DFT results

Si7 Sn3 (space group I4̄m2) / LDA / volume per atom 23.5 Å³ per atom
Ba4 S1 Se3 (space group Cmmm), +1.2% isotropic strain within the (100) plane / r²SCAN+SOC / volume per atom 36.4 Å³ per atom
CsCl-type InLa / r²SCAN-L / volume per atom 31.0 Å³ per atom
Al2 As1 In2 N2 P1 (space group Pmm2) / LDA / volume per atom 17.3 Å³ per atom